Simulation summary

formula, space group, case, method, remark, result
RuSi2, Fm-3m, -, GGA-PBE, -, lattice constant a 5.676 Å; density 5.712 g/cm³; mean distance to the nearest neighbour 2.458 Å; mean distance from Ru to its 8 nearest neighbours 2.458 Å
S₃Se₄Sn₄Te, No. 156, "As atom occupying a S lattice site (site 2 of 3), 11.1% As-doped", r²SCAN+D3(BJ), -, density of states within about 0.4 eV of the Fermi level 0.240 states/eV per atom
As₂Ni₂Sr, No. 139, -, GGA-PBE, -, density of states within about 0.4 eV of the Fermi level 0.659 states/eV per atom
ILiOPb (010), No. 12, film thickness 6.1 Å, HSE06@PBE, -, theoretical band gap 3.7 eV
ordered Zr₀.₅Ti₀.₅H₂, No. 12, "W atom occupying a Zr lattice site, 1 out of 4", GGA-PBEsol, -, lattice constant a 5.556 Å; lattice constant b 3.207 Å; lattice constant c 5.533 Å; mean distance from the doped site to its 8 nearest neighbours 1.888 Å; change in volume per atom -3.192 %
W2Se3S, Cm, -, PBE+D3(BJ), -, mean spacing of the layers 6.337 Å
ordered Sn₀.₅Ge₀.₅Se₂, No. 10, -, rev-vdW-DF2, doubtful: it includes the strain energy of another functional's geometry, energy of formation -0.2 eV/atom
C₂Na₂Pt, No. 164, "neutral Pt vacancy, 30-site supercell", r²SCAN, -, mean outward shift of the defect site's first shell of neighbours -0.001 Å; largest shift of a host atom 0.121 Å
HfO₄Sn (110), No. 109, film thickness 4.8 Å, GGA-PBE, -, theoretical smallest direct gap 2.339 eV
AuCdMg₂ (110), No. 225, film thickness 4.7 Å, GGA-PBEsol, -, mean distance to the nearest neighbour 2.819 Å; distance between the film's outermost nuclei 2.576 Å; shortest distance between two atoms 2.771 Å
MnNiTe₂, No. 160, -, MACE-MPA-0 (machine-learned potential), doubtful: it includes the strain energy of another functional's geometry, energy of formation -0.2 eV/atom
Ge₄Si₅Sn₃, No. 156, "neutral Ge antisite on the Sn site (site 3 of 3), 36-site supercell", optB88-vdW, -, theoretical gap between filled and empty levels 0.150 eV
ordered Ge₀.₈₇₅Si₀.₁₂₅ (110), No. 12, "d_slab = 13.0 Å, hydrogen termination", GGA-PBE, -, ionization energy 4.0 eV
MgInAl10, C2/m, -, r²SCAN, doubtful: it includes the strain energy of another functional's geometry, energy of mixing from InAl5 and MgAl5 in the P2/m structure -12.24 meV/atom
BrO₃Rb, No. 160, -, r²SCAN+D4, -, mean electronic relative permittivity 2.783; long-wavelength refractive index (mean over directions) 1.668; birefringence (extraordinary less ordinary index) -0.135
Ta2WS6, Cm, "sheet, 2 layers", LDA, -, density of states within about 0.2 eV of the Fermi level 0.546 states/eV per atom